compound, space group, system, functional, remark, result
LiZn2BO4, "Pc, No. 7", -, DFT-r2SCAN, -, average volume per atom 9 A^3/atom
LiCoCu2, "P-6m2, No. 187", -, DFT-r2SCAN, -, average volume per atom 12 A^3/atom
LiCaF3, "Cmcm, No. 63", -, DFT-r2SCAN, -, net magnetic moment μ 0.0 Bohr magnetons per atom
IrTeCl, "C2/m, No. 12", start: r²SCAN, G0W0@r²SCAN, -, G0W0-corrected r2SCAN minimum direct band gap 1.69 eV; minimum direct gap minus fundamental gap from G0W0 on top of r2SCAN 0.04 eV
Tl2CdSnTe4, "I-42m, No. 121", -, DFT-PBE, -, formation enthalpy -0.3 eV per atom
Tc3Os, "P63/mmc, No. 194", -, DFT-r2SCAN, -, bulk elastic modulus 350 GPa
RbPd2Br5, "C2/c, No. 15", -, r²SCAN+rVV10, -, theoretical density 5.01 g/cc; E_hull (compound itself excluded from the hull) 71 meV per atom; cohesive energy 2.89 eV per atom
SrRh3Ge2, Imma, -, DFT-r2SCAN, -, net magnetic moment μ 0.0 Bohr magnetons per atom
As2S3IBr2, "P1, No. 1", -, r²SCAN+D4, -, average volume per atom 30 A^3/atom
calcite-type FeBO3, "R-3c, No. 167", transition: Néel, r²SCAN+U fit to orders, -, Curie–Weiss temperature ΘCW from exchange parameters fitted to magnetic orderings -460 K; magnon bandwidth W from a fit to the energies of magnetic configurations 43 meV; magnon velocity vm by energy-mapping analysis 15.9 km s⁻¹
YGa, I41/amd, -, DFT-PBE, -, theoretical density 5.47 g/cc; E_hull (compound itself excluded from the hull) 8 meV per atom; cohesive energy 4.07 eV per atom; DOS at the Fermi level 1.02 per eV per atom
Ag2MnTe2, Ibam, -, DFT-PBE, -, maximum local magnetic moment 3.48 μ_B; magnetization 0.00 T; magnitude of the spin polarisation of the Fermi-level density of states 0.0 %; energy change from FM to the most stable non-FM ordering -322 meV per magnetic atom
Hf(TeO3)F2, P-1, -, DD-r²SCANH with spin-orbit coupling, -, calculated band-gap energy 6.4 eV
Ca2SbF4, "R-3m, No. 166", -, DFT-r2SCAN, -, net magnetic moment μ 0.0 Bohr magnetons per atom
FeCrF6, "R-3, No. 148", -, r²SCAN+U, -, net magnetic moment μ 0.2 Bohr magnetons per atom
Ta3MoSe2, "P4mm, No. 99", -, r²SCAN+rVV10, -, net magnetic moment μ 0.0 Bohr magnetons per atom
LuMgSn, "I4/mmm, No. 139", -, DFT-r2SCAN, -, rigidity modulus 42 GPa; Young's modulus 103 GPa
Heusler ScCu2Ga, "Fm-3m, No. 225", -, DFT-r2SCAN, -, rigidity modulus 46 GPa; Young's modulus 122 GPa
ZrMn2, "P63/mmc, No. 194", -, DFT-r2SCAN, -, rigidity modulus 80 GPa; Young's modulus 182 GPa
NaYF4, P3, -, DFT-r2SCAN, -, calculated minimum direct band gap 8.60 eV
CsNa3CdTe3, Pmm2, -, HSEsol, -, calculated band-gap energy 1.4 eV
RbCdBr3, Pnma, -, an optimally tuned hybrid with spin-orbit coupling, -, calculated band-gap energy 5.9 eV
LiMn2AsO6, "R3, No. 146", metal: Li, r²SCAN+U, -, lower limit of the electrochemical stability window vs. Li 3.56 V; Li capacity of the first reduction step 47 mAh/g; oxidation potential vs. Li metal 3.60 V; specific capacity for lithium removal in the first oxidation step 47 mAh/g
Na10Mn13P12, "Pmm2, No. 25", -, DFT-r2SCAN, the magnetic order is undecided, net magnetic moment μ 0.1 Bohr magnetons per atom